Simulation summary

Formula, Space group, Functional, Result, experiment
Np2ThTl3Te6, C2/m, r2SCAN+rVV10, maximum sphere-projected spin moment 3.92 μ_B, -
VBa3S5, Pnma, r2SCAN+rVV10, maximum sphere-projected spin moment 0.83 μ_B; avg. spin splitting (VBM − 1 eV to VBM) 0.005 eV; splitting between spin-up and spin-down bands averaged over the bottom 1 eV of empty states 0.008 eV; min E(other magnetic orders) − min E(altermagnetic orders) 0.4 meV per magnetic atom, -
NbFeIrZn, F-43m, r²SCAN, maximum sphere-projected spin moment 2.60 μ_B, -
MnCO3, Pnma, r2SCAN+U, maximum sphere-projected spin moment 4.29 μ_B; avg. spin splitting (VBM − 1 eV to VBM) 0.041 eV; splitting between spin-up and spin-down bands averaged over the bottom 1 eV of empty states 0.019 eV; min E(other magnetic orders) − min E(altermagnetic orders) 2.8 meV per magnetic atom, "MnCO3 (calcite, R-3c): ordered moment 5 μB (for Mn)"
YZrCu2, P4/mmm, r²SCAN, maximum sphere-projected spin moment 0.21 μ_B, -
Rb2MoI6O18, R-3, r²SCAN, maximum sphere-projected spin moment 1.01 μ_B, -
CeAm2TaO6, P21/c, r2SCAN+U, maximum sphere-projected spin moment 6.06 μ_B; avg. spin splitting (VBM − 1 eV to VBM) 0.003 eV; splitting between spin-up and spin-down bands averaged over the bottom 1 eV of empty states 0.017 eV; min E(other magnetic orders) − min E(altermagnetic orders) 0.1 meV per magnetic atom, -
CuCoCaGe2, I-4m2, r²SCAN, maximum sphere-projected spin moment 1.52 μ_B, -
Sr7Mn4O13, P21/c, r2SCAN+U, maximum sphere-projected spin moment 3.10 μ_B; min E(other magnetic orders) − min E(altermagnetic orders) -40 meV per magnetic atom, -
Cu2Co3O8, P-1, r2SCAN+U, maximum sphere-projected spin moment 0.88 μ_B, -
CoAgF3, C2/m, r2SCAN+U, maximum sphere-projected spin moment 2.61 μ_B, -
MnSb2F12, P-1, r2SCAN+U+rVV10, maximum sphere-projected spin moment 4.28 μ_B, -
Na8Cu5O10, Cm, r²SCAN, maximum sphere-projected spin moment 0.60 μ_B, -
Sc6ZrIn3, P21/m, r²SCAN, maximum sphere-projected spin moment 0.39 μ_B, -
Mn4MoV, C2, r²SCAN, maximum sphere-projected spin moment 2.81 μ_B, -
CaCoBN, P4/nmm, r²SCAN, maximum sphere-projected spin moment 1.41 μ_B, -